Q: What does r2SCAN give for a (100) slab of Li2PbGeS4 (I-42m, no. 121) (9.7 Å film)?
A: The ionization energy is 6.5 eV.

Task: estimate the HSE06 result for a (111) slab of frankdicksonite (barium fluoride) (3.6 Å film).
Answer: ionization energy 8.6 eV